Simulation summary

Sc0.8Ba0.2O1.4/4H-SiC stack; r2SCAN with hybrid band edges (remark: a learned potential made the glass; this method failed a lab check: barrier for electrons); conduction-edge offset (Sc0.8Ba0.2O1.4 minus 4H-SiC): 0.552 eV
Ni2Si/Si (001) contact, with S segregation; DFT-r2SCAN; interfacial energy γ: 1.08 J m-2
F-43m CdS(110) on R-3 ZnTiO3(10-14); r2SCAN+rVV10; work of separation per unit area: 0.71 J m-2; closest atomic contact across the interface: 2.21 Å; interfacial dipole shift: -0.26 eV
B substituting for Si at the type-B NiSi2(111)/Si(111) interface, 1.95×10¹⁴ atoms/cm²; DFT-r2SCAN (remark: the Fermi level reaches a band edge; a lone dopant may differ; an idealized interface; this method failed its lab check); ΔSBH for electrons (doped − undoped): 0.09 eV
trigonal Ta2C (01-11)/orthorhombic SrHfO3 (010) stack; r2SCAN+rVV10 (remark: this method failed a lab check: work of separation); work of separation per unit area: 2.05 J m-2
P-3m1 Nd2O3(0001) on Cmc21 Ag2GeS3(010); r2SCAN+rVV10 with HSE06 band edges (remark: 4f levels left out); valence band lineup (Nd2O3 measured from Ag2GeS3): -1.60 eV; conduction band lineup (Nd2O3 measured from Ag2GeS3): 2.05 eV
LaSi/Si (001) contact, with Li segregation; DFT-r2SCAN; interfacial energy γ: 0.38 J m-2
film of TiAl (101) on C (111) (diamond structure); r2SCAN+rVV10; separation between the metal and substrate slabs: 1.85 Å
P63/mmc LiNbO2(0001) on P212121 As2O5(101); r2SCAN+rVV10; work of separation per unit area: 2.01 J m-2; closest atomic contact across the interface: 1.81 Å; interfacial dipole shift: -3.91 eV
NbRh/H-terminated diamond (111) contact; DFT-r2SCAN; interfacial energy γ: 1.13 J m-2
cubic GaAs (110)/tetragonal CuInSe2 (110) stack; r2SCAN+rVV10; work of separation per unit interface area: 1.33 J m-2; minimum atom–atom separation across the interface: 2.35 Å; potential step due to the interface dipole: -0.08 eV
Pm-3m Ca3SnO(110) on P-4m2 InGaP2(100) [zincblende (110)]; r2SCAN+rVV10 with HSE06 band edges; valence band lineup (Ca3SnO measured from InGaP2): 0.63 eV; conduction band lineup (Ca3SnO measured from InGaP2): -0.91 eV
Fm-3m NbN(100) on Fm-3m GeTe(100); r2SCAN+rVV10; closest atomic contact across the interface: 2.98 Å; interfacial dipole shift: -0.32 eV
film of Li (110) on Si2N2O (110) (sinoite type); r2SCAN+rVV10 with HSE06 band edges; electron Schottky barrier: 3.29 eV
In0.375Al0.125Ga0.5P/In0.375Al0.625P heterostructure (substrate: GaAs(001)); HSE06 + SOC; conduction band lineup (In0.375Al0.625P measured from In0.375Al0.125Ga0.5P): -0.237 eV; valence band lineup (In0.375Al0.125Ga0.5P measured from In0.375Al0.625P): 0.274 eV; computed energy gap of In0.375Al0.125Ga0.5P: 2.104 eV; computed energy gap of In0.375Al0.625P: 2.141 eV
MoPt2Si3/InGaP2 (110) contact; DFT-r2SCAN; interfacial energy γ: 0.90 J m-2
Tb2O3/4H-SiC stack; DFT-r2SCAN (remark: a learned potential made the glass); mass density of the insulator: 7.695 g/cc; ε∞ of the gate dielectric: 3.812
CdS0.375Se0.625/In0.3125Ga0.6875P0.125Sb0.875 heterostructure (substrate: InAs(110)); HSE06 + SOC (remark: this method failed a lab check: barrier for electrons); conduction band lineup (In0.3125Ga0.6875P0.125Sb0.875 measured from CdS0.375Se0.625): 0.548 eV
RhTe2 on 4H-SiC(000-1); DFT-r2SCAN; interfacial energy γ: 1.19 J m-2
PtTe2 on AlGaAs2(110); r2SCAN with HSE06 band edges (remark: this method failed its lab check); electron Schottky barrier: 0.73 eV; hole Schottky barrier: 1.01 eV
Si0.78125Ge0.21875/Si0.65625Ge0.34375 heterostructure (substrate: Si0.75Ge0.25(110)); HSE06 + SOC; conduction band lineup (Si0.65625Ge0.34375 measured from Si0.78125Ge0.21875): 0.050 eV; valence band lineup (Si0.78125Ge0.21875 measured from Si0.65625Ge0.34375): -0.124 eV; computed energy gap of Si0.78125Ge0.21875: 1.049 eV; computed energy gap of Si0.65625Ge0.34375: 0.975 eV
Be in place of Al or In at the interface of In0.5Al0.5As on InP(001), 1.43×10¹⁴ per cm²; DFT-HSE06; E_seg (relative to bulk InP): -0.18 eV; E_seg (relative to bulk In0.5Al0.5As): -0.03 eV; solute energy within In0.5Al0.5As referenced to that within InP: -0.15 eV
Fd-3m Si(110) on I-42d CuInS2(110); r2SCAN+rVV10 with dielectric-dependent hybrid r2SCAN band edges (remark: this method missed its lab check); conduction band lineup (Si measured from CuInS2): 0.31 eV
fluorite-type PtIn2 (111) on a cubic ScN (100) substrate; r2SCAN+rVV10 with HSE06 band edges (remark: this method failed a lab check: a barrier's change between two metals on one substrate); electron Schottky barrier: 0.03 eV; hole Schottky barrier: 0.89 eV
film of Cu (001) on LaAlO3 (10−10) (rhombohedral perovskite type); r2SCAN+rVV10; separation between the metal and substrate slabs: 1.42 Å
P3121 Te(10-10) on Cm InGa3N4(010) [wurtzite (11-20)]; r2SCAN+rVV10; work of separation per unit area: 0.75 J m-2; closest atomic contact across the interface: 2.23 Å; interfacial dipole shift: -0.39 eV
two-layer TaPd2Te3 slab; r2SCAN+rVV10 (remark: this method failed a lab check: work of separation); separation energy per unit area: 0.378 J m-2
cubic Cu3NbS4 (110)/tetragonal Si3Ge (112) [diamond structure (110)] heterostructure; r2SCAN+rVV10 with HSE06 band edges; valence band lineup (Cu3NbS4 measured from Si3Ge): -1.37 eV; conduction band lineup (Cu3NbS4 measured from Si3Ge): 0.39 eV
La0.8Nb0.2O1.7/WS2 monolayer stack; DFT-r2SCAN (remark: a learned potential made the glass; this method failed its lab check); mass density of the insulator: 5.652 g/cc; ε∞ of the gate dielectric: 4.124
Al0.9Zr0.1O1.33N0.15/GaN stack; dielectric-dependent PBE0 (remark: a learned potential made the glass); computed band-gap energy of the gate insulator: 6.532 eV
monolayer h-BN on Ru(0001); r2SCAN+rVV10 with HSE06 band edges; electron Schottky barrier: 2.958 eV; hole Schottky barrier: 2.663 eV
MoSi2N4 monolayer in contact with Nb2CS2; r2SCAN+rVV10 with HSE06 band edges (remark: this method failed a lab check: a barrier's change between two contacts, against spectra); electron Schottky barrier: 1.916 eV; hole Schottky barrier: 0.461 eV